Ta2Nb5Pd [I4/mmm] / r2SCAN-L / density of electronic states g(E) within roughly 0.4 eV on either side of the Fermi level: 1.038 states/eV per atom